DFT results

When PtPd<sub>5</sub>Co<sub>6</sub>Fe<sub>4</sub> in P-1 is calculated with vdW-DF2 (remark: doubtful: the cells may differ in a second way, such as a distortion that only some of them made, so their differences needn't come from the stated change), the DOS within ~0.4 eV of E<sub>F</sub> is 1.025 states/eV per atom, the spin polarization near the Fermi level is -68.82 % and the maximum spin magnetic moment on a single atom is 2.789 Bohr magnetons.

We ran SCAN on Al<sub>6</sub>S<sub>2</sub>OSe<sub>6</sub> in Imm2 and found that its theoretical smallest direct gap is 3.380 eV.

When Li5PO in P4/mmm is calculated with vdW-DF3-opt2, the V/N is 11 Å³ per atom.

We ran GGA-PBEsol on Cd<sub>15</sub>Pt in P-6m2 and found that its DOS within ~0.4 eV of E<sub>F</sub> is 0.244 states/eV per atom.